Computed values

L12 TiRh3 by r2SCAN meta-GGA (remark: not checked against measurements) -> λ 0.424, λtr 0.438, logarithmically averaged phonon energy ħω_log 20.5 meV
low-density a-InGaZnO4 (ρ = 5.24 g/cm³), O atom (bonded to 2 In and 1 Zn; 3.41 Å from the defect) at an O vacancy holding one H (charge -1; as H on metal; the missing O was bonded to 1 In, 1 Ga and 1 Zn; nearest metals In at 1.5 Å, Ga at 1.7 Å, Zn at 1.9 Å, Zn at 3.4 Å and Zn at 3.4 Å) by LAK on r2SCAN geometries (remark: such values missed their lab check; a learned potential made the glass; metals trap two of the electrons, and in HSE06 such forms are almost never as stable as charge +1) -> nuclear quadrupole coupling constant C_Q of ¹⁷O 4.48 MHz
Nb2C (diniobium carbide) in Pnma, No. 62 by rev-vdW-DF2 -> maximum phonon frequency without LO-TO splitting 661 cm^-1, zero-point vibrational energy (ZPVE) 0.063 eV/atom, vibrational contribution to the molar entropy at 298 K, per mole of formula units 61.3 J/(mol K)
a-In-Ga-O (cation ratio In:Ga = 1:5), Ga atom (bonded to 6 O at 1.88 to 2.07 Å), defect-free, quenched sample 1 by HSE06 on r2SCAN geometries (remark: such values missed their lab check; a learned potential made the glass) -> ⁷¹Ga quadrupole coupling constant (C_Q) -10.0 MHz
Ir(111) surface with a 1/4 ML (2×2) oxygen overlayer in fcc hollow sites, C atom (in C14H17Ru; bonded to H, 2 C and Ru; one of 8 alike) of the adsorbed product of the step Ru(EtCp)2 → C14H17Ru* + H* (Ru(EtCp)2 dissociates at a C-H bond of an ethyl's CH3), coverage 0.98 per nm² by PBEsol ΔSCF on r2SCAN+rVV10 geometries (remark: its lab check passed, but had no case like this; the product may have lower forms; the hole is probably overscreened in this small cell; a charge-transfer final state, so the main line may lie higher) -> C 1s core-level binding energy relative to EF (calibrated against one experimental peak) 284.30 eV
surface-hydroxylated α-Al2O3(0001) with bridge-bonded OH at an areal density of 15.3 nm⁻², band of the bend of OH bonded to two Al and Hf (the 3rd highest in wavenumber of 3 such; one mode per cell) at the reacting site after the step O-H* + O-HfCl3* → (O)2HfCl2* + HCl (earlier: HfCl4 binds at O-H and loses Cl as HCl), 1.4 nm² cell by r2SCAN+rVV10 (remark: not checked against measurements; the product may have lower forms) -> infrared intensity I⊥ (per cell, field perpendicular to the surface plane) 4.3 km/mol
Al3Zr in Pm-3m, Zr on Al's site paired with one Al vacancy by DFT (PBEsol) (remark: not checked against measurements) -> Eb (Al vacancy and Zr on Al's site, positive = bound) -0.06 eV
single Co adatom on suspended graphene with a Stone–Wales (55-77) defect by rev-vdW-DF2 on r2SCAN+rVV10 geometries (remark: not checked against measurements) -> cross-layer diffusion barrier starting at the landing site 2.43 eV